* gaseous MgH(OH), name: hydrido(hydroxo)magnesium: G0W0@ωB97X-D3(BJ)//ωB97X-D3(BJ) (remark: not checked against measurements) binding energy of occupied level 2 counted down from the HOMO, degenerate levels counted once 11.0 eV, binding energy of occupied level 3 counted down from the HOMO, degenerate levels counted once 16.2 eV, binding energy of occupied level 4 counted down from the HOMO, degenerate levels counted once 29.3 eV